Simulation summary

1. Pd, (001) film, approximately 10 Å thick, with Au on the outermost Pd sites: PBEsol average nearest-neighbor distance 2.738 Å, vertical height h between the lowest and highest atoms 8.023 Å, separation between a replacement atom and the closest atom in the rest of the thin film 2.825 Å
2. Mo₂NbS₈W (P6̄m2), In at the Mo position, substitution level 1/8: PBE+D3(BJ) lattice constant a 3.222 Å, c lattice constant 23.97 Å, average distance from the impurity site to the 6 nearest atoms 2.548 Å, relative change in volume per atom 1.705 %